isolated Zn adatom on the bare GaAs(110) surface | r²SCAN+rVV10 | shortest adatom–Ga bond length at the global-minimum site: 2.45 Å | perpendicular height over the clean surface's highest atom, in the most favorable site: 0.76 Å | Bader charge q in the most favorable site: 0.26 e | unsigned Hirshfeld spin moment of the adatom in its ground-state adsorption site: 0.00 Bohr magnetons